Computed values

r²SCAN+rVV10 run on slab of Pca2_1 Hf0.5Zr0.5O2(111) in contact on both sides with the (111) surface of short-circuited iridium electrodes, 6 cation planes thick, ordered alloy, fcc Ir strained to fit the film, abrupt single-domain model, polarization counted from cubic fluorite, with 1/2 F added for each outermost cation at its top interface, polarized toward the top interface, at the interface that the polarization points away from (remark: not checked against measurements) finished: interfacial Zr–Ir contact density (Zr in the film, Ir in the electrode) = 13.3 per nm², minimum distance between Zr in the film and Ir in the electrode = 3.06 Å, ⟨d⟩ of Zr(film)–Ir(electrode) contacts = 3.41 Å